Calculated properties

1. TiVC (space group P3m1): DFT-PBE ΔH_f -0.55 eV per atom
2. Cs2KYF6 (space group Fm-3m): PBE0@PBE calculated band gap 10.08 eV
3. MnPtTe2 (space group Pmma), -1% axial strain in the [100] direction: DFT-PBEsol lattice parameter a 5.461 Å, cell parameter along the b axis 4.140 Å, cell length c 7.252 Å, crystal density 10.23 g/cm^3, mean distance to the closest neighbouring atom 2.724 Å, shortest Mn–X distance (X in the first shell) 2.714 Å
4. Ni3GaSn (space group R-3m): DFT-PBE lattice parameter a 5.171 Å, cell length c 18.65 Å
5. ScInO3 (space group P63/mmc), biaxially strained by +3% in the (10-10) plane: TPSS calculated minimum direct band gap 2.394 eV
6. delafossite CuTaN2 (space group R-3m), -0.8% biaxial strain in the (10-10) plane: GLLB-SC harmonic mean of the directional hole effective masses 0.442 m₀
7. Zn3InGaO6 (space group R3m): DFT (LDA) calculated minimum direct band gap 0.429 eV
8. Sn7Si5 (space group P3m1), +1.2% axial strain in the [11-20] direction: DFT-PBEsol (remark: doubtful: the k-mesh, or the interpolation on it, may be too coarse) density of states N(E) averaged over approximately E_F ± 0.4 eV 0.199 states/eV per atom